Simulation summary

Task: estimate the GGA-PBEsol result for Mg3Sb2 (P-3m1, #164) (-0.5% equibiaxial strain in (11-20)) (remark: without LO-TO splitting).
Answer: highest-frequency Γ mode without LO–TO splitting 247 cm^-1

Task: estimate the PET-OMAD-S (machine-learned potential) result for HfMoN2 (P-6m2, #187).
Answer: softest optical mode frequency at q = 0 (negative if unstable) 123.9 cm^-1

Task: estimate the PET-OMAD-S (machine-learned potential) result for TaNb3As2Bi2 (Cm).
Answer: ΔHf -0.22 eV/atom

Q: What does SevenNet-0+D3(BJ) (machine-learned potential) give for CdZnPt2F12 (P-1, #2) (remark: without LO-TO splitting)?
A: The highest-frequency Γ mode without LO–TO splitting is 594 cm^-1.

Task: estimate the PET-OMat-S (machine-learned potential) result for MgHgS2 (P-4m2, #115) (cell parameters taken from CdHgS2).
Answer: Voigt–Reuss–Hill shear modulus 18.51 GPa, Young's modulus (Voigt–Reuss–Hill average) 48.02 GPa, c11 69.57 GPa, c12 17.84 GPa, c13 31.80 GPa and c33 53.42 GPa

Task: estimate the SevenNet-l3i5 (machine-learned potential) result for HfZr (P-6m2) (+1% biaxial strain in the (0001) plane).
Answer: strain energy 1.110 meV/atom and mean in-plane stress σ∥ (positive = tensile) 0.809 GPa

Task: estimate the revTPSS result for Cs2NbF6 (P-3m1, #164).
Answer: mean density of states in a window of roughly ±0.2 eV centred on EF 1.141 states/eV per atom

Task: estimate the r²SCAN result for FePtGe2 (P21, #4) (+1.2% equibiaxial strain in (001)).
Answer: magnetization M 0.00 μB per atom